compound; method; remark; calculated insulator gap [eV]
4H-SiC with an a-Ta2O5 overlayer; dielectric-dependent PBE0; a learned potential made the glass; 5.68